compound	space group	theory	remark	excess enthalpy over a mechanical mixture of R3̄c LiBiO₃ and R3̄c KBiO₃ [meV atom⁻¹]
KLiBi2O6	R32	DFT-PBEsol	doubtful: the cell and its end members may not have kept one structure	67.24